Computed values

Compound; Space group; Case; Functional; Remark; Result
tetragonal LaSbTe; No. 129; -; Meep, on r2SCAN+rVV10; -; "polarization extinction ratio (PER) of the wire grid at 365 nm 29.8 dB; transmission of the wire grid at 365 nm 65 %"
rhombohedral Bi3InTe6; No. 160; -; HSE06+D3; without spin-orbit coupling; calculated bandgap 0.2 eV
SrPd4Sb2; P42/mnm; -; r2SCAN meta-GGA; -; total magnetic moment per atom 0.0 μ_B/atom
tetragonal TaBO4; No. 141; -; rev-vdW-DF2; -; total magnetic moment per atom 0.0 μ_B/atom
tetragonal Hg2GeSiP4; No. 82; -; r2SCANh; -; average volume per atom 22 Å^3/atom
orthorhombic Ru3IrO8; No. 71; -; r2SCAN meta-GGA; -; total magnetic moment per atom 0.0 μ_B/atom
Ca3GeN; Pm-3m; -; GGA-PBEsol; -; bulk modulus B 60 GPa
trigonal Ge4Sb2Te7; -; -; HSE06 hybrid DFT; -; calculated bandgap 0.6 eV
rhombohedral Li6Mg; No. 148; -; r2SCAN meta-GGA; -; "shear modulus μ 5 GPa; Young's modulus 13 GPa"
Sm3Co6Sn5; Immm; -; r2SCAN meta-GGA; 4f moments left out; "maximum local magnetic moment 1.91 μ_B; volume magnetization μ_0M 0.00 T; magnitude of the spin polarisation P at the Fermi energy 0.00 %; energy change from FM to the most stable non-FM ordering -42 meV per magnetic atom"
Zr3NbC4; Cmmm; -; r2SCAN meta-GGA; -; average volume per atom 13 Å^3/atom
Li3Cd2In3; R3m; (01-18) surface; r2SCAN+rVV10; -; surface energy σ 0.6 J/m^2
monoclinic Na3HfNbSi3O12 (100); No. 9; -; r2SCAN meta-GGA; -; surface energy σ 1.0 J/m^2
orthorhombic Sc2SnO5; No. 38; -; r2SCAN meta-GGA; -; "mass density 4.50 g/cm^3; formation energy ΔE_cp relative to the most competing phases 50 meV atom⁻¹; crystal binding energy relative to isolated atoms 6.25 eV per atom"
monoclinic BiMnO3; No. 15; temperature: 300; Boltzmann equation in the hybrid HSE06; without scattering by spins; "average κ_L at 300 K (HSE06, BTE) 2.36 W/m-K; phonon thermal conductivity κ_ph in the direction where it is lowest, from the Boltzmann equation with HSE06 at 300 K 2.00 W/m-K; max-to-min anisotropy ratio of the phonon thermal conductivity at 300 K from HSE06 BTE calculations 1.49"
rhombohedral CaGeTe2; No. 166; -; r2SCAN+rVV10, quasi-harmonic to first order; -; "average linear CTE at 300 K (r2SCAN) 24.1 10⁻⁶/K; Grüneisen γ (300 K, r²SCAN) 2.44; isochoric temperature derivative of pressure at 300 K from r2SCAN 3.33 MPa/K; axial thermal expansivity along a at T = 300 K from r²SCAN 31.3 10⁻⁶/K; r2SCAN b-axis CTE at 300 K 31.3 10⁻⁶/K; axial thermal expansivity (1/c)(dc/dT) at 300 K from the r2SCAN meta-GGA 9.9 10⁻⁶/K"